Simulation summary

## HfGa₃ on an AlN(0001) substrate
DFT-r2SCAN results
interface energy E_int: 1.69 J m-2

## Ru₂Si on an AlGaAs₂(110) substrate
DFT-r2SCAN results
interface energy E_int: 0.53 J m-2

## LaB₆ on an In₂AsP(001) substrate
DFT-r2SCAN results
interface energy E_int: 0.46 J m-2

## Ir₂Si on a 3C-SiC(001) substrate
DFT-r2SCAN results
interface energy E_int: 0.94 J m-2

## Au on an AlGaN₂(0001̄) substrate
DFT-r2SCAN results
interface energy E_int: 1.63 J m-2

## La₅Si₃ on a Si(111) substrate, with Au segregated at the interface
DFT-r2SCAN results
interface energy E_int: -0.25 J m-2

## Nb₃Ge on a 6H-SiC(0001) substrate
DFT-r2SCAN results
interface energy E_int: 1.79 J m-2

## TaB on a GaN(0001) substrate
DFT-r2SCAN results
interface energy E_int: 1.44 J m-2